monoclinic Cs2Na2LiBr5 [C2/m] | DFT (r2SCAN) | volume 34 Å³/atom